DFT results

OsAl (Pm-3m), Cl at a vacancy of Os near Os on Al's site by DFT-r2SCAN → off-site displacement of Cl relative to the nearest Os site of the defect-free lattice 0.71 angstrom